non-crystalline InGaZnO4, In atom (neighbours O at 2.08, 2.12, 2.18, 2.19 and 2.24 Å; nearest metal Zn at 3.24 Å; 4.14 Å from the defect) at an O vacancy (charge +1; the missing O was bonded to 2 In, 1 Ga and 1 Zn; nearest metals In at 1.8 Å, In at 2.1 Å, Ga at 2.1 Å, Zn at 2.7 Å and In at 3.1 Å) | LAK on r2SCAN geometries (remark: a learned potential made the glass) | net s spin on the atom (in its PAW sphere): 0.002 electrons | net p spin on the atom (in its PAW sphere): 0.000 electrons | net d spin on the atom (in its PAW sphere): 0.000 electrons